Calculated properties

monoclinic Ag₁₄RhI₃F₁₂ [C2/m]
functional: r2SCAN meta-GGA
density: 7.49 g/cm³
energy above competing phases: 96 meV/atom
cohesive energy: 2.92 eV/atom

Ga12SbP11 [Cm]
functional: r2SCAN+rVV10
shear modulus: 54 GPa
Young's modulus: 134 GPa

orthorhombic HfTa₃Co₂ [Fmm2]
functional: r2SCAN meta-GGA
energy of formation: -0.2 eV per atom

triclinic Sm₄CdZnPd₂O₁₂ [P-1]
functional: DD-r2SCANH
remark: 4f levels left out
theoretical band gap: 2.9 eV

rhombohedral LaTaC₂ [R-3m]
functional: r2SCAN+rVV10
density: 9.85 g/cm³
energy above competing phases: 177 meV/atom
cohesive energy: 7.32 eV/atom
states at Fermi level: 0.24 per eV per atom

tetragonal CuGa₄As₃S₂ [I-4m2]
functional: r2SCAN meta-GGA
electronic permittivity by r2SCAN: 10.44

triclinic Li₂Sn₃O₇ [P-1]
functional: r2SCAN+rVV10
volume: 12 Å³ per atom

orthorhombic ZnV₃O₈ [Iba2]
functional: r2SCAN+U
density: 3.89 g/cm³
energy above competing phases: -1 meV/atom

cubic Ti₃WN₆ [Ia-3]
functional: r2SCAN meta-GGA
shear modulus: 135 GPa
Young's modulus: 342 GPa

hexagonal NaAg₃Ge₂O₆ [P6₃22]
functional: DD-RSH-CAM with spin-orbit coupling
theoretical excess of the least direct gap over the band gap by DD-RSH-CAM: 0.13 eV

trigonal Zr₈O₂N₇ [P3m1]
functional: r2SCAN meta-GGA
energy of formation: -2.2 eV per atom

rhombohedral Au₃Ti₈N₆ [R-3m]
functional: r2SCAN meta-GGA
remark: with spin-orbit coupling
energy above competing phases: 32 meV/atom

trigonal Ti₉Zn₈N₆ [P-3], spin-restricted
functional: r2SCAN meta-GGA
density: 6.20 g/cm³
cohesive energy: 4.66 eV/atom
states at Fermi level: 0.488 per eV per atom

tetragonal Ti₃IrO₈ [P-42₁m]
functional: r2SCAN+U
volume: 11 Å³ per atom

orthorhombic Fe₄Ni₅Pt₃ [Pmmm]
functional: r2SCAN meta-GGA
net moment: 1.5 μB per atom

rhombohedral Na₃TlLa₃YSe₈ [R-3m]
functional: an optimally tuned hybrid (PBE-based)
tuned share of exact exchange at short range: 34.7 %
spread of the Wannier function that it's tuned on: 3.85 Å²

rhombohedral TlNi₂GeO₃(AsO₄) [R-3], (0001) face
functional: r2SCAN+U+rVV10
ionization potential: 5.8 eV

triclinic Cs₈Pb₇SnO₁₂ [P1]
functional: HSE06 hybrid DFT
volume: 35 Å³ per atom

orthorhombic CaAl₃ [Cmcm], (021) face
functional: r2SCAN meta-GGA
surface energy: 0.7 J/m²

monoclinic La₅YIr₃ [Cm]
functional: r2SCAN meta-GGA
energy of formation: -0.7 eV per atom

MnIn(PO4)2 [C2/m]
functional: r2SCAN+U
largest atomic moment: 3.30 μB
magnetisation: 0.00 T
lead of parallel spins over the best other order: -2 meV per magnetic atom

tetragonal BaSc₆Ge₂N₄ [P4/mmm]
functional: r2SCAN meta-GGA
volume: 17 Å³ per atom

MgCrZr2N4 [I4/mmm]
functional: r2SCAN meta-GGA
net moment: 0.4 μB per atom

tetragonal TlCu₃O₄ [P4/mmm]
functional: r2SCAN+U+rVV10
largest atomic moment: 0.63 μB
magnetisation: 0.00 T
lead of parallel spins over the best other order: -115 meV per magnetic atom